First-principles data

DFT (r2SCAN) run on BaNiN (space group Pnma), (100) surface finished: surface energy = 0.50 J/m^2
DFT-PBE run on HfMo2 (space group #227), (311) surface plane finished: surface energy = 2.66 J/m^2